{"compound": "N on O's site with added H near the interface of amorphous SiO2 on amorphous InGaZnO4 (model 2)", "system": "1.5 Å into the amorphous InGaZnO4 from interface 1", "method": "HSE", "remark": "one site in one model; the passivant doesn't stay bonded at the defect; includes a wider rearrangement of the stack; an unsure charge correction; this method missed its lab check", "thermodynamic charge-state transition energy (+5/0) measured from the valence band top of amorphous InGaZnO₄ [eV]": 1.62}